Computed values

| crystal | symmetry | method | remark | ΔH_f [eV per atom] |
|---|---|---|---|---|
| Ti3Si5 | #189 | DFT-r2SCAN | - | -0.4 |
| SrSnF6 | #149 | rev-vdW-DF2 | - | -3.0 |
| WRh2 | #63 | optB88-vdW | - | -0.3 |
| HgZnSn2P4 | #82 | DFT-PBEsol | - | -0.1 |
| RbKCa2P2 | #99 | DFT-PBEsol | - | -0.8 |
| LiBaAs | P63/mmc | WC | - | -1.0 |
| In2Ga2S3Se | #156 | rVV10 | - | -0.6 |
| La3Ag | #123 | DFT-r2SCAN | - | -0.1 |
| Sc4InN2S | P-6m2 | PET-MAD-S 1.6 (machine-learned potential) | - | -1.8 |
| CuAgGa2Se2Te2 | #1 | DFT-PBEsol | - | -0.3 |
| Cs2K2Mg4SbP3 | #107 | DFT-HSE06 | - | -0.7 |
| TiReSSe3 | #156 | DFT-PBEsol | doubtful: it includes the strain energy of another functional's geometry | -0.6 |
| AuBiW2O8 | #2 | DFT-r2SCAN | - | -1.8 |
| Ag2InAuSn2 | #115 | DFT-r2SCAN | - | 0.1 |
| LuLiO2 | #194 | DFT-PBEsol | - | -2.9 |
| BaIrRhB2 | I-4m2 | DFT-r2SCAN | - | -0.6 |